Sc2CuAgTe4 (Ima2); PET-MAD-S 1.6 (machine-learned potential); G_VRH: 26.84 GPa; Hill-averaged Young's modulus: 68.69 GPa; Voigt-Reuss-Hill Poisson ratio ν_VRH: 0.280; longitudinal wave velocity of the polycrystalline aggregate: 3.775 km s⁻¹; polycrystalline transverse sound velocity: 2.088 km s⁻¹; θD from elastic constants: 233.7 K
TiCo3Pt5 (Imm2); SevenNet-l3i5 (machine-learned potential); G_VRH: 72.23 GPa; Hill-averaged Young's modulus: 194.5 GPa; Voigt-Reuss-Hill Poisson ratio ν_VRH: 0.346; longitudinal wave velocity of the polycrystalline aggregate: 4.428 km s⁻¹; polycrystalline transverse sound velocity: 2.146 km s⁻¹; θD from elastic constants: 297.1 K
Hf3As4 (C2/m); PET-MAD-S 1.6 (machine-learned potential); G_VRH: 62.81 GPa; Hill-averaged Young's modulus: 151.7 GPa; Voigt-Reuss-Hill Poisson ratio ν_VRH: 0.208; longitudinal wave velocity of the polycrystalline aggregate: 4.294 km s⁻¹; polycrystalline transverse sound velocity: 2.608 km s⁻¹; θD from elastic constants: 308.8 K
Mo3PtS4Te4 (R3m, #160); MACE-MPA-0 (machine-learned potential); G_VRH: 21.58 GPa; Hill-averaged Young's modulus: 57.19 GPa; second-order elastic constant C11: 88.51 GPa; second-order elastic constant C12: 42.28 GPa; second-order elastic constant C13: 34.79 GPa; second-order elastic constant C33: 89.74 GPa